According to HSE06 on r2SCAN geometries, an O atom (bonded to 1 In and 2 Zn; 1.96 Å from the defect) at interstitial H (charge -1; as a hydroxyl; nearest metals Zn at 2.5 Å, In at 2.5 Å, Zn at 2.5 Å, In at 2.9 Å and Zn at 3.1 Å) in amorphous InZnO_x (In/Zn = 2/1) (remark: such values missed their lab check; a learned potential made the glass; it may ionize in a larger cell; metals trap two of the electrons, and in HSE06 such forms are almost never as stable as charge +1) has a quadrupole coupling C_Q of ¹⁷O of 4.46 MHz. At the DD-RSH-CAM level, a Rh atom occupying an In lattice site in ordered In0.5Al0.5P (P-4m2) (remark: a charge may not be stable) shows a highest stable charge of 2 e. According to r2SCAN, In_Cd at the Cd core of the 30° Shockley partial dislocation in cadmium telluride (CdTe) (F-43m) (Burgers vector 1/6⟨112⟩, line along ⟨110⟩, glide plane (111), core structure: glide set, unreconstructed, one defect per 18.5 Å of line) (remark: this method missed its lab check in Si; includes the potential of a charged line, which depends on the cell) has a binding energy to the dislocation (positive if they attract, Fermi level 0.36 eV above the valence band) of -0.17 eV and a binding energy to the dislocation (positive if they attract, Fermi level 1.12 eV above the valence band) of 1.03 eV. According to optB88-vdW//rev-vdW-DF2, NH2NH adsorbed on the Ir(211) surface precovered with 9.1 × 10^14 NH/cm² (surface cell area 1.09 nm²) (remark: the same calculation in rev-vdW-DF2 missed its lab check on clean surfaces; the layer rearranges into a higher form than its reference, and a lower one may exist) has a formation energy (against NH3(g) and H2(g)) of 1.30 eV and a change in adsorption energy from the clean surface (positive if weaker) of 1.20 eV. At the PBEsol level, the band of the wag of CH2 bonded to two C (mixed with the wag of CH2 bonded to C and N; bend of OH bonded to Si; the higher in wavenumber of 2 such; one mode per cell) at the reacting site after the step O-H* + SiMe3(NC4H8) → O-SiMe2(NC4H8)* + CH4 on Q³ α-cristobalite SiO2(101) surface (4.9 SiOH nm⁻²) (cell area 1.6 nm²) (remark: such values missed their lab check in r2SCAN+rVV10; the product may have lower forms) shows a harmonic wavenumber of 1260 cm-1. According to r2SCAN, a Ga atom (bonded to 4 O; 3.26 Å from the defect) at an O vacancy holding one H (charge -1; as H on metal; the missing O was bonded to 1 In, 2 Ga and 1 Zn; nearest metals Zn at 1.9 Å, Ga at 1.9 Å, In at 2.5 Å, Ga at 2.9 Å and Ga at 3.1 Å) in amorphous InGaZnO4 (a-InGaZnO4) (remark: not checked against measurements; a learned potential made the glass; it may ionize in a larger cell; metals trap two of the electrons, and in HSE06 such forms are almost never as stable as charge +1; includes a lasting rearrangement of the glass; without the cell's charged background, about 0.2 eV higher per unit of positive charge; with the core hole its sign may differ) has an initial-state Ga 1s binding-energy shift (relative to its element's mean in the defect-free film) of 0.27 eV and an initial-state Ga 1s binding-energy shift (relative to the same atom without the defect) of 0.27 eV. According to RPBE, Si/Al(100) (single adatom) (remark: the same calculation in r2SCAN+rVV10 missed its lab check on barriers) has a hopping diffusion barrier in the easiest direction of 0.875 eV. At the r2SCAN level, Ag on Ru's site in amorphous Ru50Ti50 (mean over sites) (remark: a learned potential made the glass) shows a Bader charge of Ag of -0.83 e, a Bader volume of Ag of 19.0 Å³, a magnetic moment of Ag of 0 μB and a distance from Ag to its nearest atom of 2.63 Å. At the CCSD(T)//ωB97X-D3(BJ) level, the homogeneous gas reaction in which WBr5 and SiCl4 swap ligands to yield WBr4Cl and SiBrCl3 (remark: not checked against measurements; strong spin-orbit coupling is left out) shows a reaction enthalpy at 298 K of 10.1 kJ/mol. At the r2SCAN+rVV10 level, zb-AlN with 12.5% of the cations replaced by Ca and 4.17% of the N sites left vacant for charge compensation (zero stress, one Al42Ca6N46 special quasirandom structure (SQS)) (remark: not checked against measurements) shows an energy relative to the wurtzite phase of 110.9 meV per formula unit. At the LAK on r2SCAN geometries level, an O atom (bonded to 2 In, 1 Ga and 1 Zn; 3.41 Å from the defect) at an O vacancy with one H 2.4 Å away (charge -1; as H on metal; the missing O was bonded to 1 In, 1 Ga and 2 Zn; the metals nearest to the vacant site are In at 1.7 Å, In at 1.9 Å, Ga at 2.5 Å, In at 2.5 Å and In at 3.4 Å) in a-InGaZnO (In:Ga:Zn = 3:2:1) (remark: such values missed their lab check; a learned potential made the glass; it may ionize in a larger cell; metals trap two of the electrons, and in HSE06 such forms are almost never as stable as charge +1) shows a quadrupole coupling C_Q of ¹⁷O of 1.45 MHz. According to transition-state theory on rev-vdW-DF2//r2SCAN+rVV10, the reaction GeH3SiH3(g) + H* → SiH3* + GeH4(g) (exchange with a surface group; the molecule's Si atom gives one of its own H atoms to the leaving group, and takes the surface's) at a surface Si atom on H-covered Si(111) (1.15 nm² cell) (remark: not checked against measurements) has a log10 of the rate of crossing the barrier in s⁻¹ (from the gas at 1 Torr, per free site, 400 °C) of -9.2, a log10 of the rate of crossing the barrier in s⁻¹ (from the gas at 1 Torr, per free site, 600 °C) of -6.5, a log10 of the rate of crossing the barrier in s⁻¹ (from the gas at 1 Torr, per free site, 800 °C) of -4.7, a log10 of the rate of crossing the barrier in s⁻¹ (from the gas at 1 Torr, per free site, 1000 °C) of -3.5, a log10 of the rate constant of crossing the barrier in s⁻¹ (from the adsorbed state, 400 °C) of -0.4 and a log10 of the rate constant of crossing the barrier in s⁻¹ (from the adsorbed state, 600 °C) of 2.5. According to harmonic transition-state theory on rev-vdW-DF2, the reaction HCHO* → HCO* + H* on Ru(0001) precovered with 0.6 cymene per nm² (1.59 nm² cell, cymene: p-cymene) (remark: this method missed its lab check on clean surfaces' barriers) has a log10 of the forward rate constant in s⁻¹ (200 °C) of 13.0, a log10 of the forward rate constant in s⁻¹ (300 °C) of 13.1 and a log10 of the forward rate constant in s⁻¹ (400 °C) of 13.1. At the HSE06 level, a Zr atom occupying a Hf lattice site paired with an In atom occupying a Hf lattice site in monoclinic hafnium dioxide (charge 0, spin 1/2, about C1 symmetry, nucleus: O with 2 Hf at 2.07 to 2.11 Å, 1 O at 2.33 Å and 1 In at 2.49 Å, with the most spin) shows an isotropic ¹⁷O hyperfine coupling a of -48.4 MHz, an axial ¹⁷O hyperfine coupling b (A∥ = a + 2b) of -98.8 MHz, a quadrupole coupling eQVzz/h of ¹⁷O of -11.8 MHz, a field-gradient asymmetry η of 0.32, a net spin on the atom (in its Voronoi cell) of 0.636 electrons and a net s spin on the atom (in its PAW sphere) of 0.011 electrons. At the HSE06 on r2SCAN geometries level, an O atom (bonded to 1 In and 2 Ga at 1.81 to 2.13 Å) in amorphous InGaO_x (In/Ga = 1/5) (defect-free, melt-quenched sample 8) (remark: such values missed their lab check; a learned potential made the glass) shows a quadrupole coupling C_Q of ¹⁷O of 7.47 MHz. At the r2SCAN level, a Si atom occupying an Al lattice site paired with a La atom occupying an Al lattice site in α-aluminium oxide (R-3c) (charge -1, atom: Si with 3 O at 1.69 to 1.72 Å, part of the defect) shows a Bader charge of Si (ground state) of 1.75 e. According to RPBE//rev-vdW-DF2, the reaction SiCl4* → SiCl3* + Cl* on Co/Si-terminated CoSi(100) precovered with 3.4 PF3 per nm² (1.17 nm² cell) (remark: any barrier to entering the layer is left out; DFT didn't follow the whole path) has an energy of the transition state relative to the gas-phase reactant of 1.59 eV. According to r2SCAN, Se-substituted 4H-SiC (P63mc, 6.25% of Si atoms replaced, dopant density 3.0×10²¹ cm⁻³) (charge-neutral periodic doping, quasicubic site bonded to 4 carbon atoms, cell fixed to the undoped r2SCAN lattice, dopant site symmetry m, no spin-orbit interaction) (remark: not checked against measurements; another form is close in energy, and other methods may prefer it) has a shift on doping of the lowest level into which the valence band edge splits of -0.097 eV, a spectral weight of the lowest level into which the valence band edge splits of 43 %, a shift on doping of the second-lowest level into which the valence band edge splits of 0.022 eV and a spectral weight of the second-lowest level into which the valence band edge splits of 38 %. According to LDA, an antiparallel bilayer of WGe2N4 midway between AbBcBbA BaAcAaB and AbBcBbA CbBaBbC stacking (site order: bottom to top, uppercase = anion) (remark: not checked against measurements) has an energy relative to AbBcBbA BaAcAaB stacking of 40.00 meV per unit cell and an interlayer spacing between the facing atomic planes of 2.988 Å. According to ωB97X-D3(BJ), the reactant complex of the gas-phase protolysis CuI + (CH3)2NNH2 → Cu(CH3N(CH3)NH) + HI (total electron spin 0) has an entropy at 298 K and 1 bar relative to the separated reactants of -156.8 J/(mol K) and a total Hirshfeld charge on the first reactant's atoms of -0.25 e. At the r2SCAN level, a Zn atom (bonded to 3 O; to 4 O without the defect; 2.49 Å from the defect) at an O vacancy holding one H (charge +1; as H on metal; the missing O was bonded to 5 Zn; nearest metals Zn at 1.9 Å, Zn at 2.0 Å, Zn at 2.1 Å, Zn at 2.4 Å and Zn at 2.5 Å) in amorphous InZnO_x (In/Zn = 1/2) (remark: such values missed their lab check; a learned potential made the glass) shows a quadrupole coupling C_Q of ⁶⁷Zn of 53.8 MHz and a field-gradient asymmetry η of 0.43. According to rev-vdW-DF2, the band of the bend of OH bonded to three La (the lower in wavenumber of 2 such; 5 modes per cell) at the reacting site after the step O-H* + MoO2Cl2 → O-MoO2Cl* + HCl on hydroxylated h-La2O3(0001) slab carrying 10.0 OH groups per nm² (cell area 1.2 nm²) (remark: not checked against measurements; one of several forms of this termination; the product may have lower forms) has an infrared intensity (per cell, field normal to the surface) of 8.4 km/mol. According to HSE06, a Sn atom occupying a Hf lattice site in hafnon (hafnium orthosilicate) (charge -1, spin 1/2, about D2d symmetry, nucleus: O with 1 Si at 1.61 Å, 1 Hf at 2.17 Å and 1 Sn at 2.20 Å, 2.2 Å from the atom with the most spin, mean of 4 alike) (remark: this charge is never the stable one) has a principal ¹⁷O hyperfine value (smallest in size) of -94.6 MHz, a principal ¹⁷O hyperfine value (middle in size) of -95.0 MHz, a principal ¹⁷O hyperfine value (largest in size) of -124 MHz and a core-polarization part of the isotropic ¹⁷O hyperfine coupling of 6.56 MHz. According to HSE06, a Ga atom occupying a Hf lattice site paired with a C atom occupying an O lattice site in ordered Hf0.5Zr0.5O2 (Pc) (polar orthorhombic phase, Hf and Zr in alternate (001) planes, charge 0, spin 1/2, on the O site with 2 Hf and 1 Zr at a mean 2.11 Å, about C1 symmetry, nucleus: Zr with 7 O at 2.08 to 2.24 Å, 3.1 Å from the atom with the most spin) (remark: this charge is never the stable one) has a quadrupole coupling eQVzz/h of ⁹¹Zr of -34.5 MHz, a field-gradient asymmetry η of 0.76, a net spin on the atom (in its Voronoi cell) of 0.010 electrons, a net s spin on the atom (in its PAW sphere) of 0.002 electrons, a net p spin on the atom (in its PAW sphere) of 0.001 electrons and a net d spin on the atom (in its PAW sphere) of 0.007 electrons. According to HSE06//r2SCAN+rVV10, the removal of one surface atom as SrBr2(g) on bare SrO-terminated tetragonal SrTiO3(001) after adsorption of 9.9 HBr per nm² (1.21 nm² surface cell) (remark: not checked against measurements; a lower structure may exist; a rebuilt layer, which a real surface needn't reach; an upper bound) has a removal energy (at the easiest site found, with any ligands taken from the surface) of 2.75 eV. According to r2SCAN+rVV10, zinc blende AlN with In on 4.17% of the cation sites and Gd on 4.17% of the cation sites (stress-free, one quasi-random Al44In2Gd2N48 cell) has a mean Bader charge of Al of 2.49 e, a mean Bader charge of Gd of 1.85 e, a mean Bader charge of In of 1.51 e and a mean Bader charge of N of -2.42 e. According to PBE0-D3(BJ)/SMD//B3LYP-D4, the aqueous reaction of H3PO4 with Hf(OH)3-NHHf(OH)3 (a model cluster for the oxidised surface of hafnium nitride) that breaks the Hf–N bond (3 additional explicit H₂O, etchant at 1 mol L⁻¹, path starting with binding of the new group at the metal center) (remark: this method missed its lab check; includes the metal's uptake of water; the metal may hold too few waters; forms with a further bridge, which can be much lower, were left out) has a Gibbs energy of the reactant complex relative to the separated reactants (25 °C) of -163.1 kJ/mol, a Gibbs energy of the first transition state relative to the separated reactants (Hf-O forms, 25 °C) of -145.8 kJ/mol, a Gibbs energy of the first intermediate relative to the separated reactants (with the bond whole and a new group other than water on the metal, 25 °C) of -193.3 kJ/mol, a Gibbs energy of the second transition state relative to the separated reactants (Hf-O forms, 25 °C) of -161.4 kJ/mol and a Gibbs energy of the second intermediate relative to the separated reactants (with the bond whole and a new group other than water on the metal, 25 °C) of -208.0 kJ/mol. According to HISS, a Si dangling bond with three N back-bonds plus an added H atom near the interface between Si3N4 and the polar faces of GaN (a-Si3N4/GaN(000-1) N-face, interface 2, 1.0 Å into the a-Si3N4) (remark: one site in one model; a lower structure may be missing; not checked against measurements) has a binding energy (positive if bound) relative to a free H atom (Fermi level at the CBM of GaN) of 3.77 eV. According to ωB97X-D3(BJ), gaseous MnCp(CO)2(NCMe)⁺ (doublet, cation of: (acetonitrile)dicarbonyl(cyclopentadienyl)manganese) has a Hirshfeld spin population on each carbonyl ligand of 0.00 and a Hirshfeld spin population on the acetonitrile ligand of 0.05. According to detailed balance with unit sticking on rev-vdW-DF2, Al(N(CH3)2)I2 adsorbed on Al/Cu-terminated η2-CuAl(001) (axes b < c < a) (remark: this method missed its lab check on binding energies) has a log10 of the desorption rate constant in s⁻¹ (200 °C) of -10.2, a log10 of the desorption rate constant in s⁻¹ (300 °C) of -5.2 and a log10 of the desorption rate constant in s⁻¹ (400 °C) of -1.7. According to rev-vdW-DF2, the reaction N2H4* → 2 NH2* on Rh(111) precovered with 2.5 Me-amd per nm² (1.57 nm² cell, Me-amd: N,N'-dimethylacetamidinate) (remark: this method missed its lab check on clean surfaces' barriers; the clean surface's cell may differ in width) has an energy of the transition state less that on the clean surface, both relative to the gas of 0.44 eV. At the HSE06 level, interstitial hydrogen near the GeO2/Ge(110) heterointerface (7.7 Å from interface 1 into the Ge, q = +1: bonded to 2 Ge, q = -1: bonded to 1 Ge) (remark: one site in one model; its depth differs with its charge; this method missed its lab check) shows an effective correlation energy U (charge 0) of -0.64 eV.